First-principles data

HSEsol predicts that neutral antisite Se on the S sublattice (site 2 of 5) in a sheet of Hf₂TiS₅Se (supercell of 27 atoms) has an EA of 5.22 eV.
DFT-r2SCAN predicts that Mg₂CdHgTe₄ (space group #38) has a theoretical widest gap in the density of states around EF of 1.221 eV and a theoretical HOMO-LUMO energy gap ΔEHL of 1.221 eV.
DFT-r2SCAN gives In₄GaTe₃Se₂(010) surface (space group #160) (4.2 Å thick) a vacuum work function of 4.65 eV.
r2SCAN+rVV10 gives CoNiCu₆(112̄0) surface (space group #156) (6.2 Å thick) a density of states N(E) averaged over approximately EF ± 0.2 eV of 0.489 states/eV per atom, a spin polarization ratio near the Fermi energy of -41.35 % and a largest on-site spin moment of 2.097 Bohr magnetons.
PET-OMat-S (machine-learned potential) gives a neutral As-on-Ga antisite (next to 1 As and 3 Sb) in In3Ga3AsSb5 (space group Cm) (36-atom cell, from the pure elements) an E_form of 1.14 eV.
DFT-r2SCAN gives Ni substituting for Pt in Ca2PtAu (space group Amm2) (1 in 6) a density of states N(E) averaged over approximately EF ± 0.4 eV of 0.379 states/eV per atom.
SG4 predicts that Pt₄Zn₃Au (space group #42) has an E_f of -0.30 eV per atom.
DFT-HSE06 gives Y₂Zn₆Ge₃(101̄0) surface (space group #189) (12.9 Å thick) a theoretical energy band gap of 0.00 eV.
r2SCAN+D3(BJ) gives a two-dimensional crystal of TiCl₂ (space group #42) (4 layers thick) a valence band maximum below the vacuum level of 4.35 eV.
DFT-r2SCAN gives MnBiO₄(010) surface (space group #65) (6.7 Å thick) a net magnetic moment μ of 0.44 μB per atom.
DFT-r2SCAN predicts that Cr replacing Nb in NbRh (space group #123) (site fraction 1/16) has a density of states N(E) averaged over approximately EF ± 0.4 eV of 0.770 states/eV per atom.
PBEsol+SOC predicts that TbIr₂Ge₂ (space group #129) has a net magnetic moment μ of 1.18 μB per atom.